Simulation summary

1. Zr4Ta3TiGe4 (I-42m): MS-B86bl electronic density of states near the Fermi level (within about 0.4 eV) 0.518 states/eV per atom
2. Ga5P3As2 (R3m): PBEsol electron effective mass m* 0.08 m0
3. B19 IrW, -2.25% biaxial strain in (010), no Poisson relaxation: SevenNet-0 (machine-learned potential) lowest zone-center optical phonon frequency (negative if imaginary) 71.28 cm^-1
4. MoNb7W4 (I4/mmm): PBEsol bulk modulus B 235 GPa
5. stannite-type SnZnCu2S4, +2.25% axial strain in the [100] direction: r2SCAN lowest zone-center optical phonon frequency (negative if imaginary) 73.66 cm^-1
6. HfSnSSe3 (Cm): GW (G0W0@r²SCAN) computed E_gap 1.47 eV
7. Cd3Zn2Se2Te3 (R3m): HSE06 computed E_gap 1.05 eV
8. In2ZnSe4 (P-42m): HISS electron effective mass m* 0.16 m0
9. Ga2S3 (Imm2), biaxially strained by -0.5% in the (001) plane: SCAN+rVV10 elastic strain energy 0.268 meV per atom, average in-plane stress (tensile positive) -0.469 GPa
10. AuSr2As (R-3m): r2SCAN electron effective mass m* 0.24 m0
11. AuRb2H5 (I4mm), biaxially strained by +3.6% in the (001) plane: HSE06 strain component in the direction normal to (001) -2.844 %
12. Bi2TmO4Br (P4/mmm), biaxially strained by +0.75% in the (001) plane: PBEsol total magnetic moment per atom 0.25 μB/atom
13. ZnCaSi (P63/mmc): optB88-vdW computed E_gap 0.00 eV
14. PbSbO2I (I4mm): r2SCAN (remark: without LO-TO splitting) highest phonon wavenumber at q = 0 (without LO–TO splitting) 405 cm^-1
15. SrPdO3 (P63mc): r2SCAN V/N 13.9 Å³ per atom
16. AuPd4 (C2/m): PBEsol+SOC electronic density of states near the Fermi level (within about 0.2 eV) 1.719 states/eV per atom